DFT results

formula	symmetry	system	method	remark	e²qQ/h of ⁷³Ge [MHz]	∫(ρ↑ − ρ↓) dV over the atom's Voronoi cell [electrons]
rutile GeO2	P42/mnm	Os on Ge's site, charge +1, spin 3/2, about D2h symmetry, nucleus: Ge with 6 O at 1.85 to 1.90 Å, 3.47 Å from the atom with the most spin, mean of 4 alike	PBEsol on HSE06 geometries	the ground state is unsure; not a gapped ground state in this method	14.2	0.004